GaAlO3 [R32] was studied in PBEsol (remark: without LO-TO splitting), where its highest optical phonon frequency at Γ equals 700 cm^-1. Within r²SCAN, the titanium platinum silicide TiPt3Si4 [Pm] (biaxially strained by -1.5% in the (001) plane) is found to have an atomic volume of 15.1 Å³ per atom. Within PBEsol, CoPt2Cu intermetallic [P2/m] is found to have a magnetization M of 0.56 μ_B/atom. Within LDA+U, a freestanding sheet of tantalum molybdenum oxide TaMoO4 (both in-plane lattice constants changed by +1.5%) is found to have a workfunction of 7.64 eV.